HSE06 hybrid DFT gives a random substitutional alloy of (In₀.₈₉₆Sc₀.₁₀₄)₂O₃ [Ia3̄] a calculated bowing parameter b of the energy gap of -0.35 eV.